Calculations on β-Ga2O3 (C2/m) with Cl on 2.78% of the O sites (1.6×10²¹ cm⁻³) (periodic array of neutral dopants, site beside 3 Ga (1 of them tetrahedral), at the undoped r2SCAN lattice, site symmetry m, no spin-orbit coupling) with TASK on r²SCAN geometries (remark: not checked against measurements) yield an EF − E_CBM of 1.275 eV.
With ωB97X-D3(BJ), we obtain for the vapor-phase conversion of WO2Cl2 and CO to WOCl2 and CO2 via oxygen transfer an activation entropy at 298 K and 1 bar relative to the separated reactants on the singlet surface of -149.9 J/(mol K) and a ΔE_ZPE (singlet TS minus separated reactants) of 5.6 kJ mol⁻¹.
Calculations on an N atom (in C6H16HfN2; bonded to 2 C and Hf; accepting an H bond from O; one of 2 alike) of the adsorbed product of the step O-H* + O-Hf(NEtMe)3* → (O)2Hf(NEtMe)2* + HNEtMe (earlier: Hf(NEtMe)4 binds at O-H and loses NEtMe as HNEtMe) on hydroxylated (0001) surface of α-Al2O3 with a bridging OH density of 15.3 nm⁻² (surface concentration Γ = 0.73 nm⁻²) with r²SCAN ΔSCF on r²SCAN+rVV10 geometries (remark: its lab check passed, but had no case like this; the product may have lower forms) yield a N 1s core-level binding energy (CLBE, from the surface's pre-adsorption vacuum level, aligned to one measured peak) of 401.51 eV.
Calculations on Ag2BiO3 [Pnna] (r2SCAN structure, axes a < b < c) with GGA-PBEsol (remark: its Fermi surface is small, so slight doping could change this greatly) yield a ballistic conductance per unit area across the (111) plane of 0.0498 ×10¹⁵ S/m².